Calculated properties

Calculations on tetragonal As5 Ga6 Sb1 in P-4m2 with PBEsol yield a lowest optical phonon at the zone centre (negative if imaginary) of 45.02 cm⁻¹, a mean lattice thermal conductivity at 300 K of 20.34 W/(m K), a lattice thermal conductivity across the c axis at 300 K of 22.73 W/(m K) and a mean lattice thermal conductivity at 300 K with a single isotope of each element of 20.68 W/(m K). With PBEsol+D3(BJ), we obtain for Mg3HgSe4 in P-43m a lowest optical phonon at the zone centre (negative if imaginary) of 36.03 cm⁻¹. Calculations on L12 Ni3Co in Pm-3m (+1.6% biaxial strain in the (001) plane) with PET-OMat-S (machine-learned potential) yield a lowest optical phonon at the zone centre (negative if imaginary) of 182.2 cm⁻¹. Calculations on Ba2HgO2Br2 in C2/m (+1.2% uniaxial strain along [001]) with r2SCAN+D4 yield a lowest optical phonon at the zone centre (negative if imaginary) of 63.71 cm⁻¹, a mean electronic relative permittivity of 3.637 and a long-wavelength refractive index (mean over directions) of 1.907. Calculations on monoclinic Be1 Hg1 S2 in Cm with r2SCAN yield a lowest optical phonon at the zone centre (negative if imaginary) of 21.45 cm⁻¹. With r2SCAN, we obtain for hexagonal yttrium dialuminide in P6/mmm a lowest optical phonon at the zone centre (negative if imaginary) of 166.3 cm⁻¹. Calculations on Pb2CaSbBr2Cl in P4/mmm with r2SCAN yield a lowest optical phonon at the zone centre (negative if imaginary) of 20.90 cm⁻¹. Calculations on W2IrRh in Pmm2 with HSE06 yield a lowest optical phonon at the zone centre (negative if imaginary) of 62.80 cm⁻¹. Calculations on tetragonal Nb2 V1 in I4/mmm (in the VMo2 lattice) with HISS yield a lowest optical phonon at the zone centre (negative if imaginary) of 173.3 cm⁻¹. Calculations on PdNiGe in P4/nmm (+1% uniaxial strain along [110]) with r2SCAN yield a lowest optical phonon at the zone centre (negative if imaginary) of 96.21 cm⁻¹. With r2SCAN+D3(BJ), we obtain for GeBiTe2Se in C2 (-1% biaxial strain in the (001) plane) a lowest optical phonon at the zone centre (negative if imaginary) of 25.55 cm⁻¹. Calculations on trigonal dithallium telluride in P-3m1 with optB86b-vdW yield a lowest optical phonon at the zone centre (negative if imaginary) of 58.86 cm⁻¹.